{"formula": "surface reaction Ir(CH2CHCH2)3_ads → Ir(CH2CHCH2)2(CH2CHCH)_ads + H_ads on Ir(111) with 5.6 × 10¹⁴ cm⁻² of preadsorbed NH", "case": "lateral cell area: 1.61 nm²", "xc": "r2SCAN+rVV10//rev-vdW-DF2", "remark": "the same calculation in rev-vdW-DF2 missed its lab check on clean surfaces' barriers; the layer has a lower arrangement that the search missed; the search may have missed a lower arrangement of the layer", "reaction barrier measured from the adsorbed reactant [eV]": 0.68, "E_TS relative to the gas-phase reactant [eV]": -0.27}
{"formula": "the reaction HCOOH* → HCO* + OH* on Mo(110) precovered with 5.3 I per nm²", "case": "1.12 nm² cell", "xc": "RPBE//rev-vdW-DF2", "remark": "the layer rearranges into a higher form than its reference, and a lower one may exist; the reactant is unbound in this method, so this means little", "reaction barrier measured from the adsorbed reactant [eV]": 0.29}
{"formula": "elementary step Rh(cyclo[CCH2CH2CHCHCH2CH2CH])(ads) → Rh(ads) + cyclo[CCH2CH2CHCHCH2CH2CH](ads) on the Rh(100) surface", "xc": "optB88-vdW//rev-vdW-DF2", "remark": "the same calculation in rev-vdW-DF2 missed its lab check", "reaction barrier measured from the adsorbed reactant [eV]": 1.10}
{"formula": "the reaction HCOOH* → HCOO* + H* on Ru(10-15) precovered with 1.2 dmbd per nm²", "case": "1.69 nm² cell, dmbd: 2,3-dimethylbutadiene", "xc": "r2SCAN+rVV10//rev-vdW-DF2", "remark": "the same calculation in rev-vdW-DF2 missed its lab check on clean surfaces' barriers; an adsorbed state may be short-lived", "reaction barrier measured from the adsorbed reactant [eV]": 0.54}
{"formula": "F transfer from adsorbed SiFCH3 to the Mo/Si-terminated tetragonal MoSi2(110) surface to give SiCH3* and F*", "xc": "RPBE//rev-vdW-DF2", "reaction barrier measured from the adsorbed reactant [eV]": 0.56}
{"formula": "reaction Al(CH3CH(CH2)CH3)3Cl* → Al(CH3CH(CH2)CH3)3* + Cl* on Al/Cu-terminated θ-CuAl2(101)", "xc": "r2SCAN+rVV10//rev-vdW-DF2", "remark": "the same calculation in rev-vdW-DF2 missed its lab check", "reaction barrier measured from the adsorbed reactant [eV]": 0.74}